4H-SiC (P63mc), Cl on C's site, on the hexagonal site of C, net spin 1 μB at charge +2 and 0 μB at charge +1 by DD-r2SCAN (remark: the spin is unsure) -> trap level E<sub>t</sub> − E<sub>v</sub> (2+/1+) 2.39 eV, trap depth E<sub>c</sub> − E<sub>t</sub> (2+/1+) 1.11 eV
rutile SnO<sub>2</sub> (P4<sub>2</sub>/mnm, No. 136), N dopant on an O site (N<sub>O</sub>), charge +1, spin 1, about Cs symmetry, nucleus: Sn with 5 O at 1.97 to 2.07 Å and 1 N at 2.14 Å, 2.14 Å from the atom with the most spin by r2SCAN on HSE06 geometries (remark: this charge is never the stable one) -> site spin magnetisation (Voronoi-cell integration) -0.011 electrons
formation of solid Ru and gaseous 2 C<sub>2</sub>H<sub>2</sub> + 13/3 CO + 7/3 H<sub>2</sub> from gas-phase Ru(CH<sub>2</sub>CHCHCH<sub>2</sub>)(CO)<sub>3</sub> + 4/3 HCHO by CCSD(T) with measured sublimation enthalpies -> ΔH_298K for the reaction 5.37 eV
near-interface oxygen vacancy in a-HfO<sub>2</sub>/a-Al<sub>2</sub>O<sub>3</sub>, 1.7 Å into the amorphous HfO2 from interface 2, at a site bonded to 1 Al + 2 Hf by HISS (remark: one site in one model; includes a wider rearrangement of the stack; the carrier is trapped on other atoms nearby; not converged with the cell's size; the same calculation in HSE06 missed its lab check) -> U_eff (q = 0) -0.09 eV
ZnInGaO4 (R3m), Li on Ga's site by r²SCAN (remark: this charge state isn't settled) -> closest lithium–oxygen distance, charge state +1 1.89 Å, distance of the Li atom from the lattice site, charge +1 0.34 Å
second intermediate in the aqueous cleavage of the Si-N bond of Si(OSiH3)3-NHSiH3 (a cluster model of silicon oxynitride) by OH⁻, 3 further explicit waters, etchant at 1 mol/L, associative path; at this point: adduct by ωB97M-V/SMD//B3LYP-D4 -> bond order (Wiberg) of the Si–N linkage to the departing fragment 0.40, IAO atomic charge at the Si centre 1.83 e, leaving-nitrogen IAO charge -0.94 e
AlN(0001) with NH<sub>2</sub> and NH<sub>3</sub> coadsorbed in a 3:1 ratio and occupying all top-layer Al sites, band of the symmetric N-H stretch of weakly hydrogen-bonded NH2 bonded to Al (6 modes per cell), 1.0 nm² cell by r2SCAN+rVV10 (remark: not checked against measurements; the slab has an unscreened polarization field) -> IR intensity per cell with the field normal to the surface 0.1 km/mol
bond cleavage in gaseous FeH(CO)<sub>3</sub>⁻ yielding Fe(CO)<sub>3</sub>⁻ and a neutral H atom by ωB97M-V//ωB97X-D3(BJ) (remark: not checked against measurements; the double hybrid and the other functionals disagree; a ground state's spin is unsure) -> ΔE<sub>diss</sub>(0 K) 2.83 eV
tetragonal (P42/nmc) ZrO2 with Y on 6.25% of the cation sites and compensating vacancies on 1.56% of the O sites, clamped to the polar phase's (111) plane at +2% biaxial strain, in its own lowest orientation, one quasi-random Zr30Y2O63 cell by r2SCAN+rVV10 (remark: this method missed its lab check; the tetragonal cell is distorted, and is tetragonal only on average) -> ΔE vs. polar Pca21 film -9.4 meV per formula unit
splitting of MoO(CH<sub>3</sub>)Cl<sub>3</sub>* into co-products MoOCl<sub>3</sub>* and CH<sub>3</sub>* on the (321) face of molybdenum by r2SCAN+rVV10//rev-vdW-DF2 (remark: this method puts whole depositions too far uphill) -> reaction energy with each species adsorbed separately -1.23 eV
Si3N4 (P63/m), β-Si3N4-type structure, in biaxial tension in (11-20), equal strains in the plane, free along its normal by r²SCAN (remark: past the first instability in r2SCAN) -> separation of the silicon–nitrogen neighbours most extended by the load when biaxially strained by 18% 2.039 Å, separation of the silicon–nitrogen neighbours most extended by the load when biaxially strained by 20% 2.081 Å, separation of the silicon–nitrogen neighbours most extended by the load when biaxially strained by 20.5% 2.091 Å
sapphire (Al<sub>2</sub>O<sub>3</sub>), Hg dopant on an Al site (Hg<sub>Al</sub>), charge -1 by r²SCAN (remark: such values missed their lab check, which had only other elements) -> initial-state Al 2p core-level binding-energy shift relative to the perfect crystal, averaged over 3 atoms 2.9 Å from the defect center -0.43 eV, initial-state chemical shift of the aluminum 2p binding energy for one atom 3.0 Å from the centre of the defect, referenced to the perfect lattice -0.71 eV, initial-state Al 2p core-level binding-energy shift relative to the perfect crystal, averaged over 2 atoms 3.1 Å from the defect center -0.38 eV
non-crystalline In<sub>2</sub>O<sub>3</sub>, O atom (bonded to 4 In; 3.69 Å from the defect) at interstitial H (charge -1; as a hydroxyl; nearest metals In at 2.9 Å, In at 2.9 Å, In at 2.9 Å, In at 3.0 Å and In at 3.0 Å) by r²SCAN (remark: not checked against measurements; a learned potential made the glass; it may ionize in a larger cell; metals trap two of the electrons, and in HSE06 such forms are almost never as stable as charge +1; includes a lasting rearrangement of the glass; without the cell's charged background, about 0.2 eV higher per unit of positive charge; with the core hole its sign may differ) -> initial-state chemical shift of the O 1s binding energy from its mean in the defect-free film 0.38 eV, ΔE<sub>B</sub>(O 1s, initial state) with respect to the same site in the defect-free cell 0.23 eV
MoI<sub>3</sub> on Mo/N-terminated β-Mo<sub>2</sub>N(001) by r2SCAN+rVV10//rev-vdW-DF2 (remark: the same calculation in rev-vdW-DF2 missed its lab check on binding energies; some starts fell apart, so it may be short-lived) -> ΔG<sub>ads</sub> (harmonic approximation, 200 °C, 10 Pa) -4.32 eV, ΔG<sub>ads</sub> (harmonic approximation, 300 °C, 10 Pa) -4.03 eV, ΔG<sub>ads</sub> (harmonic approximation, 400 °C, 10 Pa) -3.75 eV
reaction cyclo[CH2CH2CH2CH2CH2CH2]* → cyclo[CH2CH2CH2CH2CH2CH]* + H* on Si-terminated hexagonal MoSi2(10-11) by rev-vdW-DF2 (remark: not checked against measurements) -> reaction energy with each species adsorbed separately -0.27 eV
cubic Au (Fm-3m, No. 225), freestanding (111) thin film (t = 0.95 nm), 4 atomic layers by PBEsol + non-self-consistent spin-orbit coupling on rescaled r2SCAN geometries -> Fermi-level DOS per atom 0.320 states/(eV atom)
monoclinic HfO<sub>2</sub> (P2<sub>1</sub>/c, No. 14), baddeleyite structure, axes a < b < c, β = 100°, in tension along [101], other stresses relaxed by GGA-PBEsol -> σ<sub>true</sub> at 10% tensile strain 1.58 GPa
(2×2) phase of fcc-site O on Ir(111) at 1/4 ML coverage, reacted SiH3(NiPr2) (split into C6H14NSi (on Ir and O), 2 × H (on Ir) and OH (with O from the slab, with no bond to the surface)), coverage 0.98 per nm² by r2SCAN on r2SCAN+rVV10 geometries (remark: other products may be lower) -> electron work function (EWF) with adsorbate 4.92 eV
polar Pca2₁ Hf<sub>0.5</sub>Zr<sub>0.5</sub>O<sub>2</sub> containing Mg on 6.25% of cation sites together with compensating O-site vacancies on 3.12% of O sites, (111) film at +2% biaxial strain, one quasi-random Hf15Zr15Mg2O62 cell, single domain, axis 1 the long one and 3 along the polarization as counted from fluorite by r2SCAN+rVV10 (remark: not checked against measurements) -> stress-form piezoelectric constant (e33) -0.68 C/m2, stress-form piezoelectric constant (e31) -1.00 C/m2, stress-form piezoelectric constant (e32) -1.29 C/m2, stress-form piezoelectric constant (e15) 0.02 C/m2, stress-form piezoelectric constant (e24) 0.76 C/m2
polar Pca2₁ ZrO<sub>2</sub> containing Ga on 6.25% of cation sites together with compensating O-site vacancies on 1.56% of O sites, (111) film at -1% biaxial strain, one quasi-random Zr30Ga2O63 cell by r2SCAN+rVV10 (remark: the polar phase is strongly distorted) -> volume per cation site 33.57 Å³, average polar distortion amplitude per anion, measured from the fluorite positions 0.197 Å, mean of the two in-plane normal stresses (positive in tension) -2.5 GPa
isolated neutral Na–Ca atom pair, lowest electronic state found, spin-unrestricted by scalar-relativistic r2SCAN -> N↑ − N↓ at 2.8 Å separation 1, N↑ − N↓ at 3 Å separation 1, N↑ − N↓ at 3.25 Å separation 1
polar Pca2₁ HfO<sub>2</sub> containing Mg on 3.12% of cation sites together with compensating O-site vacancies on 1.56% of O sites, (001) film at +1% biaxial strain, one quasi-random Hf31MgO63 cell, uniform polarization reversal through the tetragonal structure by DFT-LDA (remark: not checked against measurements; the tetragonal structure is distorted) -> polarization switching barrier 64.6 meV per formula unit, energy difference between the reversed and initial states at fixed dopant positions 8.2 meV per formula unit, half the switched polarization along c 50.1 μC cm⁻²
α-cristobalite SiO2(101) with 4.9 single silanols per nm², C atom (in C10H10ClHf; bonded to H, 2 C and Hf; one of 10 alike) of the adsorbed product of the step O-H* + HfCp2Cl2 → O-Hf(C5H5)2Cl* + HCl, coverage 0.61 per nm² by HSE06 ΔSCF on r2SCAN+rVV10 geometries (remark: not checked against measurements; the product may have lower forms) -> core-level C 1s binding-energy shift (relative to C bonded to H, 2 C and Hf in gaseous HfCp2Cl2) 0.00 eV
ZrW2 (Fd-3m), r2SCAN structure by HSE -> specific Sharvin conductance, (001) plane 0.413 ×10¹⁵ S/m², specific Sharvin conductance, (110) plane 0.425 ×10¹⁵ S/m², specific Sharvin conductance, (111) plane 0.426 ×10¹⁵ S/m²
β-Ga<sub>2</sub>O<sub>3</sub> (C2/m, No. 12), native O interstitial (O<sub>i</sub>), charge +1, spin 1/2, about C1 symmetry, nucleus: Ga with 6 O at 1.92 to 2.06 Å, 2.94 Å from the atom with the most spin by r2SCAN on HSE06 geometries (remark: the isotropic part lacks core polarization; in a test radical the isotropic part was over 25% off the all-electron value) -> A<sub>iso</sub>(⁶⁹Ga) -24.2 MHz, Ga-69 dipolar hyperfine constant A<sub>dip</sub> (A∥ = A<sub>iso</sub> + 2A_dip) 0.19 MHz
formation of IrH(CH<sub>3</sub>O)(acac) from Ir(acac) and CH<sub>3</sub>OH via gas-phase oxidative addition, acac: acetylacetonate by ωB97X-D3(BJ) -> Hirshfeld charge of Ir in the first reactant 0.05 e, d(O–H) of the reacting bond in the second reactant 0.96 Å, Mayer bond order of the reacting O-H bond in the second reactant 0.98, Hirshfeld atomic charge q(O) in the second reactant -0.26 e
gaseous TaHF2, name: difluorohydridotantalum by ωB97M-V//ωB97X-D3(BJ) (remark: not checked against measurements; a ground state's spin is unsure) -> first vertical ionization energy 8.44 eV, adiabatic ionization energy (AIE) 8.12 eV, VEA 0.81 eV, adiabatic electron affinity E<sub>ea</sub> 0.84 eV
an isolated pair of neutral F and Se atoms, lowest electronic state found, spin-unrestricted by scalar-relativistic r2SCAN -> ⟨S²⟩ at 1 Å 0.76, ⟨S²⟩ at 1.1 Å 0.76, ⟨S²⟩ at 1.2 Å 0.76, ⟨S²⟩ at 1.3 Å 0.76, ⟨S²⟩ at 1.4 Å 0.76, ⟨S²⟩ at 1.5 Å 0.75
gas-phase dissociation nBu → nPr + CH2, parent molecule: butyl radical by ωB97M-V//ωB97X-D3(BJ) (remark: not checked against measurements) -> D_0 4.20 eV
SiH<sub>2</sub>Cl<sub>2</sub> on a Si(100)-(2×1) slab whose dimers each hold one NH<sub>2</sub> and one H, with all NH<sub>2</sub> on the same side of the row, coverage 0.85 per nm², reacted: split into SiNH4Cl (with NH2 from the surface, unbound) and Cl (on Si), 1 Si-Cl bond opened by rev-vdW-DF2//r2SCAN+rVV10 (remark: not checked against measurements; other products may be lower) -> E<sub>ads</sub> for reactive adsorption from the gas phase (negative if exothermic) -0.73 eV
pristine W(110), reaction Hf(NMe2)4 → Hf(NMe2)3* + NMe2* (Hf(NMe2)4 = tetrakis(dimethylamido)hafnium) at a full inhibitor layer of iodoethane (bound by EtI → C2H4* + I* + ½ H2; 2.7 per nm²), less one molecule per cell,, 1.48 nm² cell, gas at 10 Pa by transition-state theory on optB88-vdW//r2SCAN+rVV10 (remark: not checked against measurements; from a constrained structure, not a true saddle; the inhibitors move aside, over an unknown barrier; the product can fall back, so it assumes a further step that takes 1 s; the reference layer relaxed to a lower form; with estimated vibrations) -> log10 of the net turnover frequency in s⁻¹ at 150 °C, neglecting competing reactions -13.0, log10 of the net turnover frequency in s⁻¹ at 250 °C, neglecting competing reactions -14.3, log10 of the net turnover frequency in s⁻¹ at 350 °C, neglecting competing reactions -15.1
the gas-phase dissociative electron attachment e⁻ + SH(OiPr) → S(OiPr)⁻ + H by CCSD(T)//ωB97X-D3(BJ) (remark: not checked against measurements) -> thermodynamic threshold energy at 0 K 1.56 eV